Calculated properties

crystal  space group  method  magnetization allowing for noncollinear spins [T]  stabilisation of the most favourable collinear or non-collinear magnetic structure with respect to FM [meV per magnetic atom]
FeZnLuO4  R3m  r2SCAN meta-GGA  0.00  270